Simulation summary

DFT (r2SCAN) gives Ag-doped Σ3 (112)[11̄0] symmetric tilt grain boundary in bcc W (substituting on the most open W site, one solute atom per 0.74 nm²) (remark: this method missed its lab check) a solute segregation energy, referenced to a substitutional site in bulk W (negative values favour segregation) of -0.20 eV.